* Fe8RuSe15 [No. 146]: HSE06 calculated band-gap energy 1.5 eV
* Na2AgP [No. 194]: HSE06 calculated band-gap energy 0.2 eV
* Ta2Mo3Si (10-10) [No. 194], slab: large: RPBE DFT-RPBE adsorption energy E_ads of H -0.83 eV, DFT-RPBE adsorption energy E_ads of N -2.09 eV, RPBE adsorption energy of H relative to that of N 1.256 eV
* Mg3BeTe4 [P-43m]: r²SCAN bulk modulus K 42 GPa
* Bi2In2Se5 [No. 164], neutral point defect V_In, In-rich: r2SCAN+rVV10 defect formation energy 0.2 eV
* ordered GaSb0.75As0.25 [No. 121]: r²SCAN atomic volume 27 A^3/atom
* NaHoHf2O6 [No. 44]: HSE06 crystallographic density D_x 8.36 g/cm^3, energy relative to the most stable decomposition products 53 meV per atom
* YMnSi [No. 62]: r²SCAN atomic volume 19 A^3/atom
* Bi17Sc6SbO36 [No. 1]: HSEsol net spin moment 0.0 μB per atom
* pyrochlore Y2Ti2O7: r2SCAN for the defects, against the other code's G0W0 band edges p-type limit of E_F − E_V(G0W0) 1.75 eV, n-type pinning energy below the G0W0 conduction band minimum 0.55 eV
* BaSnSi3O9 [No. 188]: LDA formation enthalpy -3.0 eV per atom
* NiZr2N2 (110) [No. 139]: RPBE DFT-RPBE adsorption energy E_ads of N -0.76 eV
* PbGe2O6 [No. 136]: r²SCAN formation enthalpy -1.5 eV per atom
* HfPdGe [No. 62]: r²SCAN shear modulus G 83 GPa, elastic modulus 214 GPa
* LiSbTe2 [No. 166], neutral point defect V_Te: r2SCAN+rVV10 net magnetic moment of the vacancy supercell relative to the pristine supercell 0.00 μB
* Ti2V2C3 [No. 166]: r²SCAN formation enthalpy -0.8 eV per atom